DFT results

[ωB97M-V//PBE0-D3(BJ)] gas-phase reaction La(OiPr)3 + NH3 → La(NH2)(OiPr)2 + iPrOH (remark: not checked against measurements; the saddle lies below the separated products; the reactants first form a complex; the barrier from the reactants' complex may be much higher): enthalpy of activation at 298 K (one step, relative to separated reactants) = -7.0 kJ/mol, activation Gibbs energy ΔG‡ at 298 K and 1 bar for a single step, with separated reactants as the zero of energy = 40 kJ/mol, activation Gibbs energy ΔG‡ at 500 K and 1 bar for a single step, with separated reactants as the zero of energy = 72 kJ/mol, activation Gibbs energy ΔG‡ at 700 K and 1 bar for a single step, with separated reactants as the zero of energy = 104 kJ/mol
[DFT (LDA)] monoclinic (P21/c) Hf0.5Zr0.5O2 with Mn on 6.25% of the cation sites and compensating vacancies on 3.12% of the O sites, stress-free, one quasi-random Hf15Zr15Mn2O62 cell (remark: not checked against measurements): total energy relative to the ferroelectric orthorhombic phase (Pca21) = -40.9 meV per formula unit